| Crystal | System | Theory | Remark | Segregation energy E_seg (zero: solute substituting in bulk IrAl, negative: bound) [eV] |
|---|---|---|---|---|
| Ta substituting for Al at the Σ3 (111)[1-10] symmetric tilt grain boundary in IrAl with the CsCl structure | substituting on the most compressed Al site, one solute atom per 0.62 nm² | r2SCAN meta-GGA | not checked against measurements | -1.47 |